DFT results

Crystal  System  Theory  Remark  Precursor-state adsorption energy before reaction (negative = bound) [eV]
clean Si(001)-(2×1) with rebonded SB steps  reaction Ge2H6(g) → Ge2H5* + H* (dissociative adsorption) at two neighbouring rebonded atoms at a step's foot (bare Si and bare Si), surface cell area 4.73 nm²  RPBE//r2SCAN+rVV10  not checked against measurements; other bonds change too; the steps were kept buckled, though a level form with spins is lower in some methods  -0.05